First-principles data

Within revPBE+D3(BJ), AlGa2N3 (Cm) (remark: doubtful: it includes the strain energy of another functional's geometry) is found to have a configurational energy (Cc ordering taken as zero) of 3.539 meV atom⁻¹.
monoclinic MgZn₃O₄ (Cm) was studied in rigid-ion Morse (force field), where its configurational energy (Cc ordering taken as zero) equals -0.332 meV atom⁻¹.
YGaAlN3 (Cm) was studied in HSE06 (remark: doubtful: it includes the strain energy of another functional's geometry), where its configurational energy (Cc ordering taken as zero) equals 1.646 meV atom⁻¹.
monoclinic SnSi₂Ge₃ (Cm) (Imm2 order) was studied in MACE-MPA-0 (machine-learned potential), where its configurational energy (Cc ordering taken as zero) equals -1.094 meV atom⁻¹.
Within PBEsol, monoclinic dicopper tin trisulfide (Cm) (Imm2 order) is found to have a configurational energy (Cc ordering taken as zero) of -0.442 meV atom⁻¹.